DFT results

## B2 ScCu, W-on-Sc substitution, substituted fraction x = 1/16
DFT (PBEsol) results
remark: doubtful: it includes the strain energy of another functional's geometry
substitution energy E_sub: 2.3 eV

## BiSbTe3 (P21/m), sheet, 1 layer
PBE0@PBE results
conduction band minimum below the vacuum level: 3.8 eV

## Ni2GeSi, (010) film, about 12 Å thick (on the ordered crystal's own axes), with Ti for the outermost Ge
DFT (PBE) results
work function Φ: 4.1 eV

## (112̄0)-oriented Al1 Ga1 N1 P1 surface (P3m1, No. 156), t_film = 7.0 Å
PBE+D3(BJ) results
conduction band minimum below the vacuum level: 3.8 eV

## Ti-Co-Bi compound TiCoBi (F4̄3m, No. 216), (110) surface, t_film = 10.5 Å
DFT (PBEsol) results
conduction band minimum below the vacuum level: 4.0 eV

## Mo2 S5 Se3 W2 (P3m1, No. 156)
PBE+D3(BJ) results
calculated largest E_g near the Fermi energy: 0.605 eV
calculated E_LUMO − E_HOMO: 0.605 eV

## anatase titania, vanadium-on-Ti substitution, 10% V-doped, under +0.75% (001) epitaxial strain
AM05 results
total spin moment per cell: 0.965 μB
max. atomic spin moment m_s: 0.604 μB

## Al2 As1 P1 (R3m, No. 160), neutral Al vacancy (next to 1 As and 3 P), simulation box of 52 atoms
DFT (PBE) results
mean outward displacement of first-shell atoms from the defect site: -0.125 Å
maximum host-atom displacement: 0.414 Å

## As1 Lu2 S8 V1 (I4̄m2, No. 119)
vdW-DF-C09 results
remark: doubtful: the cell and its end members may not have kept one structure
excess enthalpy over a mechanical mixture of I41/amd LuVS₄ and I41/amd LuAsS₄: 0.737 meV/atom

## BaCd2Sb2 (P-3m1), (11-20) surface, 4.9 Å film
PBE+D4 results
conduction band minimum below the vacuum level: 3.0 eV

## MgZn4Te5 (R3m), (11-20) surface, 4.3 Å film
r2SCAN meta-GGA results
surface formation energy: 0.3 J m-2

## AgCuBr2 (R3m)
PBE+U results
hole effective mass m_h* harmonically averaged over directions: 0.638 m₀

## SnSiO4 (C2)
MACE-MPA-0 (machine-learned potential) results
mean atomic volume: 19 A^3/atom

## Si2CGe (P3m1), Sb substituting for Si (3-fold site), 1 in 18
DFT (PBE) results
unit-cell parameter a: 3.525 Å
c: 5.950 Å
mean dopant-site bond length (CN = 3): 2.514 Å
relative change in mean atomic volume: 3.588 %

## ScAgO₂ (scandium silver oxide) (P6₃/mmc, No. 194), neutral Ag antisite on the Sc site, simulation box of 32 atoms
r2SCAN meta-GGA results
total spin moment per cell: 2 μB
max. atomic spin moment m_s: 0.662 μB

## MgCd2Se3 (P63mc), (10-10) surface, 3.8 Å film
DFT (PBE) results
surface formation energy: 0.2 J m-2

## Ge3N4 (I-43d), neutral N vacancy, 28-atom cell
DFT (PBEsol) results
total spin moment per cell: 0.926 μB
max. atomic spin moment m_s: 0.193 μB

## Mg-Cu-Al compound MgCuAl₂, (001)-cut slab, approximately 11 Å thick, with Ga on the outermost Al sites
DFT-LDA results
remark: doubtful
mean density of states in a window of roughly ±0.2 eV centred on E_F: 0.491 states/eV per atom

## PdPt3S4 (Fmmm)
DFT-LDA results
remark: doubtful: it includes the strain energy of another functional's geometry
excess enthalpy over a mechanical mixture of P42/mmc PtS and P42/mmc PdS: -0.152 meV/atom

## KNaPdH₄ (potassium sodium palladium hydride) (I4̄m2, No. 119)
DFT (PBE) results
average ε_∞: 3.145
n_avg (long-wavelength limit, mean over directions): 1.773
optical anisotropy Δn (n_e − n_o): -0.047

## MnSe (R-3m), neutral Mn vacancy, 28-atom cell
PBEsol+U results
remark: doubtful: the moment doesn't fit the electron count, so bands are partly filled on this k-mesh
total spin moment per cell: 3.718 μB
max. atomic spin moment m_s: 4.495 μB

## Fe-Co compound Fe₄Co (I4/mmm, No. 139)
SevenNet-l3i5 (machine-learned potential) results
mean atomic volume: 12 A^3/atom

## Cs2ClI (R-3m), (11-20) surface, 10.0 Å film
DFT-LDA results
avg. NN distance r_NN: 3.376 Å
film thickness measured between the outermost atomic centers: 7.654 Å
separation of the closest pair of atoms: 3.256 Å

## θ-aluminium oxide, neutral H at an interstitial site, simulation box of 60 atoms
DFT (PBE) results
maximum host-atom displacement: 0.076 Å

## I2 Te2 Th1 (C2/m, No. 12), neutral Th vacancy, pure-element reservoirs, 30-atom supercell
rVV10 results
ΔE_f: 5.9 eV

## (010)-oriented Ge1 Si5 surface (Imm2, No. 44), hydrogen-terminated film, 5.8 Å thick
DFT (PBEsol) results
VBM depth below vacuum: 4.7 eV

## Ta6CN2 (P312)
PET-MAD-S 1.6 (machine-learned potential) results
bulk modulus: 244 GPa

## Hf₃ZrN₄ (hafnium zirconium nitride) (Pm3̄m, No. 221)
DFT-LDA results
mean density of states in a window of roughly ±0.4 eV centred on E_F: 0.309 states/eV per atom

## In4S5Se (C2)
DFT (PBE) results
separation of the closest pair of atoms: 2.577 Å

## S3 Se1 Tl3 V1 (R3m, No. 160)
MACE-MPA-0 (machine-learned potential) results
Hill shear modulus: 10.14 GPa
isotropic Young's modulus in the Voigt–Reuss–Hill (VRH) scheme: 26.91 GPa
ω_max(Γ) of the simulation cell: 443.2 cm⁻¹
excess enthalpy over a mechanical mixture of I4̄3m Tl₃VSe₄ and I4̄3m Tl₃VS₄: -1.903 meV/atom
Poisson's ratio ν_H in the Hill approximation: 0.327
polycrystalline longitudinal sound velocity: 2.515 km s⁻¹

## W5Mo2 (I4/mmm)
SevenNet-l3i5 (machine-learned potential) results
bulk modulus: 304 GPa

## Sc₂InGaO₆ (scandium indium gallium oxide) (R3, No. 146)
r2SCAN meta-GGA results
mean atomic volume: 11 A^3/atom